Simulation summary

HfO2 (Pca21), Zr on Hf's site, net spin 0 μB at charge 0 and 1 μB at charge -1
functional: HISS
remark: such values missed their lab check
relaxation energy (charge 0, from the geometry of charge -1): 1.00 eV
Huang Rhys factor (charge 0, from the geometry of charge -1): 18
effective phonon energy (charge 0, along the 0/-1 configuration coordinate): 50 meV
effective phonon energy (charge -1, along the 0/-1 configuration coordinate): 47 meV
emission width at 0 K (hole capture at charge -1): 0.57 eV

α-cristobalite SiO2(101) with 4.9 single silanols per nm², band of the O-H stretch of weakly hydrogen-bonded OH bonded to Si (one mode per cell) at the reacting site after the step O-SiMe3* + GaMe3 → O-GaMe2* + SiMe4 (earlier: SiMe3(NMe2) binds at O-H and loses NMe2 as HNMe2), 1.6 nm² cell
functional: PBEsol
remark: the product may have lower forms
mean length of the stretching bonds: 0.990 Å